DFT results

## Pt2AgAuGa4 (space group #6), (010) in-plane biaxial strain of +1%
DFT (r2SCAN) results
first-shell Pt bond distance (max.): 2.606 angstrom
strain component in the direction normal to (010): -1.543 %

## Y4PtGa3 (space group #44), pressurized to 0.5 GPa
DFT (r2SCAN) results
first-shell Pt bond distance (max.): 3.034 angstrom
ΔV/V_0: -0.631 %

## PtCo4Ni3 (space group Pmm2), +2% biaxial strain in the (010) plane
DFT (PBEsol) results
first-shell Pt bond distance (max.): 2.644 angstrom
strain component in the direction normal to (010): -2.478 %

## V2Pt3 (space group #71), (100) in-plane biaxial strain of +3%
DFT (r2SCAN) results
first-shell Pt bond distance (max.): 2.863 angstrom
strain component in the direction normal to (100): -1.391 %

## La2Pt3Hg3 (space group #38), (001) in-plane biaxial strain of -0.8%
DFT (r2SCAN) results
first-shell Pt bond distance (max.): 3.149 angstrom
strain component in the direction normal to (001): 1.299 %

## TiCoPtAl (space group Pmma), +1.5% uniaxial strain along [010]
DFT (r2SCAN) results
first-shell Pt bond distance (max.): 2.844 angstrom
⟨ε_⊥⟩: -0.588 %

## K4Pt2Te3Se (space group Cm), +0.8% biaxial strain in the (100) plane
DFT (r2SCAN) results
first-shell Pt bond distance (max.): 2.663 angstrom
strain component in the direction normal to (100): -0.608 %

## PtPdHgIn (space group #47), pressurized to 4 GPa
DFT (r2SCAN) results
first-shell Pt bond distance (max.): 3.017 angstrom
ΔV/V_0: -2.506 %

## B19 VPt, uniaxial strain ∥ [100]: +2.4%
DFT (r2SCAN) results
first-shell Pt bond distance (max.): 2.821 angstrom
⟨ε_⊥⟩: -0.607 %

## V3PtB4 (space group Pmmm), -1.5% biaxial strain in the (001) plane
DFT (r2SCAN) results
first-shell Pt bond distance (max.): 2.332 angstrom
strain component in the direction normal to (001): 1.579 %

## CrPtPdNi (space group P2/m), +0.8% biaxial strain in the (010) plane
DFT (PBEsol) results
first-shell Pt bond distance (max.): 2.696 angstrom
strain component in the direction normal to (010): -0.615 %

## PtCuF4 (space group #71), uniaxial strain ∥ [100]: +1.5%
DFT (r2SCAN) results
first-shell Pt bond distance (max.): 1.988 angstrom
⟨ε_⊥⟩: -0.320 %

## PtAg3Cu4 (space group #25), (100) in-plane biaxial strain of +1.5%
DFT (r2SCAN) results
first-shell Pt bond distance (max.): 2.881 angstrom
strain component in the direction normal to (100): -2.107 %

## Ti2Pt3 (space group #63), uniaxial strain ∥ [001]: +0.8%
DFT (r2SCAN) results
first-shell Pt bond distance (max.): 3.099 angstrom
⟨ε_⊥⟩: -0.222 %

## TiPtTe4 (space group #10), pressurized to 1.5 GPa
r2SCAN+D3(BJ) results
first-shell Pt bond distance (max.): 2.740 angstrom
ΔV/V_0: -3.757 %

## Ti3Co3NiPtAl2 (space group #8), uniaxial strain ∥ [010]: -2.4%
DFT (r2SCAN) results
first-shell Pt bond distance (max.): 3.214 angstrom
⟨ε_⊥⟩: 0.797 %

## Zr4Pt2NiPd (space group #6), (001) in-plane biaxial strain of +1.6%
DFT (r2SCAN) results
first-shell Pt bond distance (max.): 2.967 angstrom
strain component in the direction normal to (001): -2.374 %